| Crystal | Space group | System | Theory | Remark | Result |
|---|---|---|---|---|---|
| Ba2PdSe(11-20) slab | R-3m | film 6.8 angstroms in thickness | r²SCAN | - | valence band maximum below the vacuum level 3.10 eV |
| MgSb2F8 | C2/m | - | PBEsol+D3(BJ) | - | theoretical direct band gap 4.856 eV |
| Hf6CuZn5 | C2/m | neutral Hf vacancy defect (next to 1 Cu and 7 Zn), 24-atom supercell, elemental reference states | GGA-PBEsol | - | formation energy E_f 1.71 eV |
| Ni6Ga8Al(10-11) slab | R-3 | film 11.1 angstroms in thickness | r²SCAN | - | work function Φ 4.65 eV |
| ZrV2Te6 | - | sheet | r²SCAN | - | work function Φ 5.32 eV |
| PdSeO3 | C2/m | - | rVV10 | - | mean interlayer spacing ⟨d⟩ 5.831 Å |
| V6RhPt | Pm-3 | Fe substituting for Rh, 1 in every 4 substituted | PET-OMat-S (machine-learned potential) | - | substitution energy 0.57 eV |
| MgCd4Se2Te3(11-20) slab | R3m | film 4.5 angstroms in thickness | HSE03 | doubtful: it includes the strain energy of another functional's geometry | surface formation energy 0.22 J/m2 |
| LaIr2In2(100) slab | I4/mmm | film 8.6 angstroms in thickness | HSE | - | density of states N(E) averaged over approximately EF ± 0.2 eV 0.463 states/eV per atom |
| ZrTiTe4 | P2/m | Sc substituting for Ti, 1 in every 4 substituted | HSE06+D3(BJ) | doubtful: it includes the strain energy of another functional's geometry | substitution energy -1.21 eV |
| Hf2ZrS4Se2 | C2 | - | MGGAC | - | directionally averaged hole effective mass (harmonic mean) 0.805 m_e |
| V4Ru4Ir5(100) slab | I4/m | film 9.7 angstroms in thickness | r2SCAN+SOC | - | work function Φ 4.54 eV |